DFT results

We ran PBEsol on the (110) surface of cotunnite (PbCl2) (d_slab = 3.6 Å) and found that its E_surf is 0.20 J m-2.
When LaRbSe2(11-20) (#166) (d_slab = 4.4 Å) is calculated with optB88-vdW (remark: doubtful: it includes the strain energy of another functional's geometry), the E_surf is 0.59 J m-2.
When MnBaF4(010) (#36) (d_slab = 15.1 Å) is calculated with r²SCAN+rVV10 (remark: not the ground state; doubtful: it includes the strain energy of another functional's geometry), the E_surf is 0.46 J m-2.
We ran PBEsol on Ni8Sb(101) (#139) (d_slab = 12.9 Å) and found that its E_surf is 2.27 J m-2.